A tin-for-gallium substitution in hexagonal GaP (1 in 18) was studied in r2SCAN, where its lattice constant a equals 3.871 Å, its lattice constant c equals 6.337 Å, its mean distance from the doped site to its 4 nearest neighbours equals 2.528 Å and its change in volume per atom equals 1.604 %.
Within r2SCAN, tetragonal Sr₅Si₂Bi [I4/mcm] is found to have a lattice constant a of 8.309 Å and a lattice constant c of 15.80 Å.
Within r2SCAN, orthorhombic Ca-Zn-Ga compound CaZn₃Ga [Fmm2] is found to have a lattice constant a of 5.943 Å, a lattice constant b of 5.962 Å, a lattice constant c of 10.56 Å, a density of 5.431 g/cm³, a mean distance to the nearest neighbour of 2.642 Å and a mean distance from Ga to its 5 nearest neighbours of 2.519 Å.
A copper-for-silver substitution in hexagonal Pt-Ag compound Pt₃Ag [P6̄m2] (1 in 9) was studied in r2SCAN, where its lattice constant a equals 2.754 Å, its lattice constant c equals 9.478 Å, its mean distance from the doped site to its 12 nearest neighbours equals 2.774 Å and its change in volume per atom equals -0.792 %.
A hafnium-for-cobalt substitution in epsilon-CoSi (6.25% Hf) was studied in r2SCAN, where its lattice constant a equals 4.452 Å, its mean distance from the doped site to its 13 nearest neighbours equals 2.642 Å and its change in volume per atom equals 4.810 %.
Within PBEsol, rhombohedral Cr₂GaC (chromium gallium carbide) [R3̄m] is found to have a lattice constant a of 2.837 Å, a lattice constant c of 18.86 Å, a density of 7.036 g/cm³, a mean distance to the nearest neighbour of 2.122 Å and a shortest distance between two atoms of 1.942 Å. As measured, Cr2GaC (P63/mmc) has a density of 6.81 g/cm³ (theoretical density from lattice parameters).
Within r2SCAN, tetragonal Pt-Zn-In compound Pt₉ZnIn₂ [P4/mmm] is found to have a lattice constant a of 3.979 Å and a lattice constant c of 11.91 Å.
monoclinic Ni-Sn compound Ni₇Sn₈ [P2/m] was studied in r2SCAN, where its lattice constant a equals 5.177 Å, its lattice constant b equals 4.070 Å and its lattice constant c equals 12.34 Å.
Within r2SCAN, WMo5Ir4Pt2 [Pmm2] is found to have a lattice constant a of 2.750 Å, a lattice constant b of 4.451 Å and a lattice constant c of 14.59 Å.
An indium-for-magnesium substitution (next to 8 Mg) in tetragonal Mg-Y-Sc compound Mg₁₄YSc [P4/mmm] (7.14% In) was studied in r2SCAN (remark: doubtful: the k-mesh, or the interpolation on it, may be too coarse), where its lattice constant a equals 6.959 Å, its lattice constant c equals 7.611 Å, its mean distance from the doped site to its 8 nearest neighbours equals 3.032 Å and its change in volume per atom equals -0.644 %.
A palladium-for-platinum substitution (site 2 of 2) in monoclinic La-Ir-Pt compound La₃IrPt₂ [C2/m] (1 in 12) was studied in r2SCAN, where its lattice constant a equals 13.91 Å, its lattice constant b equals 4.595 Å, its lattice constant c equals 9.815 Å, its mean distance from the doped site to its 8 nearest neighbours equals 2.992 Å and its change in volume per atom equals 0.065 %.
rock-salt CrN [Fm3̄m] was studied in PBEsol (remark: not the ground state), where its lattice constant a equals 4.048 Å. Measurements on it find a = 4.149 Å (face centred cubic).